Calculated properties

Crystal & Symmetry & System & Theory & Remark & Result \\
\hline
perovskite PrAlO3 & - & stress-free, space group R-3c & r²SCAN+rVV10 & not checked against measurements & mean bond length of Pr 2.608 Å; shortest bond of Pr 2.451 Å; effective coordination number of Pr 10.7; largest displacement of Pr from its ideal site 0.00 Å; mean bond length of Al 1.893 Å; shortest bond of Al 1.893 Å \\
reaction GeH(NH2)2(g) + e⁻ → GeH(NH2)(g) + NH2⁺(g) + 2e⁻ & - & - & B2GP-PLYP-D3(BJ)//ωB97X-D3(BJ) & not checked against measurements & thermochemical threshold energy at 0 K 12.93 eV \\
4H-silicon carbide & - & pair made of a silicon vacancy and hydrogen at an interstitial site, 4H polytype, charge 0, spin 3/2, on the hexagonal site of Si, about C3v symmetry, nucleus: Si with 4 C at 1.84 to 1.89 Å, 1.84 Å from the atom with the most spin, mean of 6 alike & r²SCAN on HSE06 geometries & a state with opposed spins is lower; not HSE06's ground state & net spin on the atom (in its Voronoi cell) 0.006 electrons \\
amorphous In-Ga-Zn oxide (In:Ga:Zn = 1:2:1) & - & In atom (neighbours O at 2.05, 2.09, 2.21, 2.23 and 2.35 Å; nearest metal Ga at 2.97 Å; 5.24 Å from the defect) at an O vacancy holding one H (charge 0; as H on metal; the missing O was bonded to 1 In, 2 Ga and 1 Zn; nearest metals Ga at 1.7 Å, In at 1.8 Å, Ga at 2.1 Å, Zn at 2.6 Å and Zn at 3.6 Å) & LAK on r²SCAN geometries & not checked against measurements; a learned potential made the glass; the isotropic part lacks core polarization; this form is never the stable one in HSE06 & isotropic ¹¹⁵In hyperfine coupling 138 MHz; principal ¹¹⁵In hyperfine value (smallest in size) 135 MHz; principal ¹¹⁵In hyperfine value (middle in size) 135 MHz; principal ¹¹⁵In hyperfine value (largest in size) 144 MHz \\
amorphous In-Ga-Zn oxide (In:Ga:Zn = 5:1:3) & - & In atom (bonded to 6 O; 3.09 Å from the defect) at interstitial H (charge -1; as a hydroxyl; nearest metals Zn at 2.6 Å, In at 2.8 Å, In at 2.9 Å, In at 3.1 Å and In at 3.1 Å) & LAK on r²SCAN geometries & such values missed their lab check, which had only other elements; a learned potential made the glass; metals trap two of the electrons, and in HSE06 such forms are almost never as stable as charge +1; includes a lasting rearrangement of the glass & quadrupole coupling C_Q of ¹¹⁵In -277 MHz \\
the aqueous conversion of [Zr(C2H4NO2)2(OH)2(H2O)] (capped octahedral, singlet, ligand bound by 2 amine N and 2 carboxyl O) to [Zr(C2H4NO2)(C2H5NO2)(OH)3] (octahedral, singlet, ligand bound by 1 amine N and 2 carboxyl O, protonated at amine N) & - & balanced by liquid water; ligand, in any protonation state: glycinate & PBE0-D3(BJ)/SMD//B3LYP-D4 with no outer waters & not checked against measurements & standard Gibbs energy change at 25 °C -1.6 kJ/mol \\
a-SiO2 with a surface OH coverage of 4.1 per nm² & - & reaction OH* + aniline → NHPh* + H2O, 1.45 nm² surface unit cell, gas-phase pressure of 10 Pa & transition-state theory on ωB97M-V//r²SCAN+rVV10 & r2SCAN+rVV10 missed its lab check on sticking probabilities; one patch of a glass that a learned potential made; the slab has a lower form & Arrhenius activation energy of the reaction from the adsorbed state (250 °C) 1.81 eV; log10 of the rate constant of the reaction from the adsorbed state in s⁻¹ (250 °C) -5.6; log10 of the reverse rate constant in s⁻¹ (250 °C) 9.0; log10 of the reaction probability per collision (250 °C) -12.7 \\
LiMgAuSn & F-43m & r2SCAN structure & GGA-PBEsol & the lattice has imaginary phonons at 295 K in one or more functionals & product ρλ of resistivity and mean free path (constant mean free path) 25.4 ×10⁻¹⁶ Ω m² \\
a-InGaZnO (In:Ga:Zn = 2:1:1) & - & Ga atom (bonded to 4 O; 2.73 Å from the defect) at an O vacancy (charge +2; the missing O was bonded to 2 In and 1 Zn; nearest metals In at 2.5 Å, In at 2.5 Å, Zn at 2.6 Å, Ga at 2.7 Å and Ga at 3.4 Å) & LAK on r²SCAN geometries & such values missed their lab check; a learned potential made the glass & quadrupole coupling C_Q of ⁷¹Ga 21.6 MHz \\
elementary step CHCHCCHO* + * → CHCHCCO* + H* on Cu(111) & - & - & r²SCAN+rVV10//rev-vdW-DF2 & the same calculation in rev-vdW-DF2 missed its lab check & activation barrier from the adsorbed reactant 1.04 eV \\
amorphous Si3N4 with 4.3×10¹⁴ cm⁻² NH2 and 4.3×10¹⁴ cm⁻² NH & - & reaction [C6H5S]* + Mo(CO)6 → [C6H5S]Mo(CO)5* + CO at a full inhibitor layer of benzenethiol (bound by PhSH + NH2* → C6H5S* + NH3; 3.4 per nm²), less one molecule per cell,, 1.16 nm² surface unit cell, gas-phase pressure of 10 Pa & transition-state theory on ωB97M-V//r²SCAN+rVV10 & not checked against measurements; from a constrained structure, not a true saddle; its edge-sharing tetrahedra may be unusually reactive; one patch of a glass that a learned potential made; the slab has a lower form; with estimated vibrations & log10 of the net rate per site in s⁻¹, ignoring competing reactions (150 °C) -22.2; log10 of the net rate per site in s⁻¹, ignoring competing reactions (250 °C) -18.1; log10 of the net rate per site in s⁻¹, ignoring competing reactions (350 °C) -15.3 \\
an isolated pair of neutral B and La atoms & - & lowest electronic state found, the interaction energy over the bare nuclei's repulsion & scalar-relativistic r²SCAN & not checked against measurements & screening function (0.45 Å apart) 0.0882; screening function (0.5 Å apart) 0.0731; screening function (0.6 Å apart) 0.0504; screening function (0.7 Å apart) 0.0356 \\
pristine TiN(100) & - & reaction ethanedithiol → C2H5S2* + H* (by S-H scission, with the H going to the surface's N; ethanedithiol = 1,2-ethanedithiol), 1.16 nm² surface unit cell, gas-phase pressure of 10 Pa & transition-state theory on rev-vdW-DF2//r²SCAN+rVV10 & this method missed its lab check on sticking probabilities; its electronic state is in doubt; the product can fall back, so it assumes a further step that takes 1 s & log10 of the net rate per site in s⁻¹, ignoring competing reactions (150 °C) 0.6; log10 of the net rate per site in s⁻¹, ignoring competing reactions (250 °C) -2.1; log10 of the net rate per site in s⁻¹, ignoring competing reactions (350 °C) -3.9; log10 of the net rate per site in s⁻¹, ignoring competing reactions (450 °C) -5.3 \\
the reaction AlH3Br* + TaBr4* → TaHBr4* + AlH2Br* on Al-terminated Al3Ta(110) & - & - & RPBE//rev-vdW-DF2 & - & activation barrier from the separately adsorbed reactants 1.06 eV \\
isolated slab with 6 metal-atom layers built from bulk P42/nmc ZrO2 in the (110) orientation & - & 2 adsorbed NH3 per face per 26 Å² surface unit cell, indices based on a 3.6 × 3.6 × 5.2 Å unit cell & r²SCAN+rVV10 & not checked against measurements; it may have no barrier to the lower form; only metastable & change from the bulk in the spacing between cation layers 1 and 2 (counted from the surface, mean of both faces) -3.5 %; change from the bulk in the spacing between cation layers 2 and 3 (counted from the surface, mean of both faces) 1.7 %; change from the bulk in the spacing between cation layers 3 and 4 (counted from the surface, mean of both faces) -0.4 % \\
hydroxylated α-Al2O3(0001) (15.3 bridging OH/nm²) & - & surface O atom (bonded to 2 Al, and to Si of the adsorbate; accepting an H bond from O; 0.1 Å above the adsorbate-free surface's top heavy atom) beside the adsorbed product of the step O-H* + Si2H6 → O-SiH3* + SiH4, surface coverage 0.73 nm⁻² & r²SCAN ΔSCF on r²SCAN+rVV10 geometries & its lab check passed, but had no case like this; the product may have lower forms & core-level O 1s binding energy (from the vacuum level of the adsorbate-free surface, calibrated to one measured line) 535.36 eV; core-level O 1s binding-energy shift (relative to the substrate's own line) 1.12 eV; initial-state part of the O 1s shift (relative to the substrate's own line) 0.72 eV; final-state (screening) part of the O 1s shift (relative to the substrate's own line) 0.40 eV \\
reaction of CH3C(O)OOH with SiH(OH)(NH2)(SiH3) in water to give CH3COOH and Si(OH)2(NH2)(SiH3) & - & un-ionized molecules at 1 M in pure water, without explicit solvation & ωB97M-V/C-PCM//B3LYP-D4 & checked against only a few measurements & Gibbs energy of reaction at 25 °C -442.8 kJ/mol \\
H-terminated Ge(001)-(2×1) with a single As atom as the dimer partner of the first atom & - & reaction H* + H* → H2(g) (recombinative desorption) at neighbouring atoms of two dimers in one row (Ge-H and Ge-H), As with no H attached, in-plane cell area 2.56 nm2 & transition-state theory on r²SCAN+rVV10 & this method missed its lab check on barriers & log10 of the rate constant of crossing the barrier in s⁻¹ (300 °C) -0.8; log10 of the rate constant of crossing the barrier in s⁻¹ (400 °C) 1.3; log10 of the rate constant of crossing the barrier in s⁻¹ (500 °C) 2.8 \\
δ-Ni2Si(100) slab (cell axes b < a < c) with Ni termination and a SiCl adsorbate layer & - & slab cell with a surface area of 1.05 nm² & RPBE//rev-vdW-DF2 & not checked against measurements; the surface itself rearranges; at best metastable in rev-vdW-DF2 & mean formation energy per adsorbate (12.4 per nm², against SiH4(g), HCl(g) and H2(g)) -0.26 eV \\
elementary step CH3CH* + * → CH3C* + H* on Ru(10-15) & - & - & r²SCAN+rVV10//rev-vdW-DF2 & the same calculation in rev-vdW-DF2 missed its lab check & activation barrier from the adsorbed reactant 0.26 eV \\
cyclo-CCCHCHCHCH adsorption structure on Mo(321) & - & - & rev-vdW-DF2 & - & shortest bond from adsorbate C to surface Mo 2.18 Å; longest C-C bond length within the adsorbate 1.48 Å \\
gaseous BMe(OCH2CF3) & - & name: methyl(2,2,2-trifluoroethoxo)boron & ωB97M-V//ωB97X-D3(BJ) & not checked against measurements & adiabatic ionization energy 5.97 eV \\
H interstitial near the amorphous HfO2/amorphous In2O3 interface & - & 0.5 Å from interface 2 in a-HfO2, bonded to 1 O for q = +1 and to 2 In for q = -1 & HISS & one site in one model; its depth differs with its charge; the same calculation in HSE06 missed its lab check & effective correlation energy U (charge 0) -4.19 eV \\
second transition state in the aqueous cleavage of the Si-O bond of Si(OH)2F-OSiH3 (a cluster model of SiO2) by H2O2 (keeping its O-O bond) & - & 3 further explicit waters, etchant at 1 mol/L, associative path; at this point: H transfer & B3LYP-D4/C-PCM & - & Si-O distance (bond to the leaving group) 1.843 Å; magnitude of the imaginary frequency 546 cm-1 \\